[r2SCAN] an O vacancy near the interface of amorphous Al2O3 on amorphous InGaZnO4, 1.2 Å into the amorphous Al2O3 from interface 1, at a site bonded to 2 Al + 1 Ga (remark: one site in one model; shallow levels aren't counted; includes a wider rearrangement of the stack; a lower structure may be missing): only stable charge state within the gap of amorphous InGaZnO₄ = 2 e
[HSE06] O vacancy in the vicinity of the a-InGaZnO₄/a-SiO₂ interface, mixed Ga/In/Zn coordination (1/1/2), 3.3 Å inside a-InGaZnO₄ from interface 1 (remark: one site in one model; shallow levels aren't counted; includes a wider rearrangement of the stack; a lower structure may be missing): only stable charge state within the gap of amorphous InGaZnO₄ = 2 e